Calculated properties

α-cristobalite SiO2(101) with 4.9 single silanols per nm², C atom (in C5MoO5; bonded to O and Mo; C-O 1.15 Å, C-Mo 2.04 Å; one of 4 alike) of the adsorbed product of the step Mo(CO)6 → Mo(CO)5* + CO, coverage 0.61 per nm² by r²SCAN ΔSCF on r²SCAN+rVV10 geometries (remark: its lab check passed, but had no case like this; the product may have lower forms) → C 1s binding energy (referenced to the vacuum level of the adsorbate-free surface, calibrated to one measured line) 292.28 eV